{"formula": "Bi3AsS6", "sg": "P21/m", "xc": "r²SCAN+rVV10", "vacuum level difference across the freestanding monolayer [eV]": 0.00}
{"formula": "indium tin telluride (InSnTe)", "sg": "R-3m", "xc": "r²SCAN+rVV10", "vacuum level difference across the freestanding monolayer [eV]": 0.00}
{"formula": "1T-ZrS2", "xc": "r²SCAN+D4", "vacuum level difference across the freestanding monolayer [eV]": 0.00}
{"formula": "BiSb3O4Br4", "sg": "Amm2", "xc": "r²SCAN+rVV10", "vacuum level difference across the freestanding monolayer [eV]": 0.34}